First-principles data

* monoclinic MnRhZn (No. 8): r²SCAN volume 13.8 Å³ per atom
* tetragonal RuPd4Al5 (No. 123): r²SCAN colour CIELAB (L*) 78, colour CIELAB (a*) 4, colour CIELAB (b*) 26, colour CIELAB (C*) 26
* cubic LaNi4Sb12 (No. 204): r²SCAN bulk modulus 79 GPa
* MnZn2 (I4/mmm): r²SCAN with spin–orbit coupling magnetic anisotropy constant -0.87 MJ/m³, magnetic anisotropy energy -0.23 meV per magnetic atom, spin magnetisation 1.03 T
* tetragonal Pd2CuBi (No. 123): r²SCAN plasma frequency 5.21 eV, rms Fermi velocity 7.49 ×10⁵ m/s, resistivity times mean free path 14.2 ×10⁻¹⁶ Ω m², lowest plasma frequency 4.76 eV, highest plasma frequency 6.01 eV, resistivity times mean free path along best axis 10.9 ×10⁻¹⁶ Ω m²
* rhombohedral K5Na3Cl8 (No. 166): r²SCAN+rVV10 mean Bader basin volume (K) 20.5 Å³, mean Bader basin volume (Na) 9.8 Å³, mean Bader basin volume (Cl) 37.4 Å³
* triclinic Ce3PuN6 (No. 2): r²SCAN electron effective mass 18.00 electron masses
* tetragonal Ta4Nb3Sn (No. 123): r²SCAN unscreened plasma energy of free electrons 4.52 eV, least unscreened plasma energy over polarisations 4.38 eV, lowest plasmon 20.64 eV, plasmonic quality −ε1/ε2 at 633 nm 0.16, sunlight absorbed by an opaque piece 39 %, daylight through a 10 nm film 22 %